Mo3Ni (P2/m, no. 10); DFT (PBEsol); average Ni-site bond length (8 nearest neighbors): 2.645 angstrom